DFT results

Calculations on an H atom (neighbours In at 1.91 Å (which has 5 O), In at 1.96 Å (5 O); nearest O at 2.85 and 2.86 Å) at an O vacancy holding one H (charge +1; as H on metal; the missing O was bonded to 2 In and 1 Zn; nearest metals In at 2.1 Å, In at 2.1 Å, Zn at 2.7 Å, Zn at 3.6 Å and Zn at 3.6 Å) in reduced-density amorphous InGaZnO₄ (ρ = 5.53 g cm⁻³) with r²SCAN (remark: such values missed their lab check, which had only other elements; a learned potential made the glass) yield a quadrupole coupling C_Q of ²H of 0.059 MHz and a field-gradient asymmetry η of 0.13.

Calculations on the NiO + I⁻ channel of DEA to gaseous NiOI with r²SCAN-D4//ωB97X-D3(BJ) (remark: not checked against measurements) yield a thermochemical threshold energy at 0 K of -0.44 eV.

With ωB97M-V//ωB97X-D3(BJ), we obtain for the gas-phase dissociative electron attachment e⁻ + CuCp(C2Me2) → CuCp⁻ + MeC≡CMe (C2Me2: 2-butyne) (remark: not checked against measurements; a structure keeps a stray imaginary mode) a thermochemical threshold energy at 0 K of 0.85 eV.

Calculations on IrGe (space group #62) (DFT-r2SCAN optimised structure, b_0 < a_0 < c_0) with PBEsol yield a ballistic conductance per area (across the (111) plane) of 0.751 ×10¹⁵ S/m².

With binary-encounter-Bethe (BEB) theory on Hartree-Fock orbitals with an ωB97M-V threshold, we obtain for gaseous AlH2(OEt) (name: ethoxodihydridoaluminium) (remark: not checked against measurements) a peak total electron-impact ionization cross section of 10.4 Å² and an electron energy at the peak of the ionization cross section of 74 eV.

With r²SCAN+rVV10, we obtain for (001)-oriented polar orthorhombic Hf₀.₅Zr₀.₅O₂ (space group Pca2_1) between short-circuited titanium-terminated TiN(111) electrodes (8 cation planes thick, ordered alloy, rock-salt TiN strained to fit the film, abrupt single-domain model, polarization counted from cubic fluorite, polarized from bottom to top, with one O vacancy between cation planes 1 and 2 from the bottom, on a site that is threefold in the bulk, one per 79 Å², neutral cell, planes counted from the interface that the polarization points away from) (remark: not checked against measurements; the film became distorted at an interface) a mean cation Bader charge in cation plane 1 of 2.02 e, a mean cation Bader charge in cation plane 2 of 2.62 e, a mean cation Bader charge in cation plane 3 of 2.67 e, a mean cation Bader charge in cation plane 4 of 2.67 e, a mean cation Bader charge in cation plane 5 of 2.67 e and a mean cation Bader charge in cation plane 6 of 2.64 e.

With PBE0-D3(BJ)//ωB97X-D3(BJ), we obtain for the gas-phase dissociation ZnEt2(thf) → ZnEt2 + THF (thf: tetrahydrofuran) (remark: not checked against measurements) a bond dissociation energy at 0 K of 0.30 eV.

Calculations on polar orthorhombic (Pca21) Hf0.5Zr0.5O2 ((001) film at -1% biaxial strain, one quasi-random Hf16Zr16O64 cell, uniform polarization reversal with oxygen crossing the cation planes, through Pbcm) with r²SCAN (remark: the same calculation in r2SCAN+rVV10 missed its lab check; real films switch at far lower fields) yield an intrinsic coercive field from the path's steepest slope (forward) of 16.6 MV/cm and an intrinsic coercive field from the path's steepest slope (backward) of 16.7 MV/cm.